scalar-relativistic r²SCAN predicts that a pair of neutral Ir and Au atoms in vacuum (lowest electronic state found, relative to the separate atoms) (remark: not checked against measurements) has an interaction energy (0.45 Å apart) of 7967.8 eV, an interaction energy (0.5 Å apart) of 5534.0 eV, an interaction energy (0.6 Å apart) of 2847.1 eV, an interaction energy (0.7 Å apart) of 1580.7 eV, an interaction energy (0.8 Å apart) of 914.5 eV and an interaction energy (0.9 Å apart) of 544.7 eV. scalar-relativistic MP2 predicts that a pair of neutral Cl and I atoms in vacuum (lowest electronic state found, relative to the separate atoms) (remark: not checked against measurements) has an interaction energy (1.5 Å apart) of 19.46 eV, an interaction energy (1.6 Å apart) of 11.31 eV, an interaction energy (1.8 Å apart) of 2.418 eV, an interaction energy (2 Å apart) of -1.172 eV and an interaction energy (2.2 Å apart) of -2.319 eV.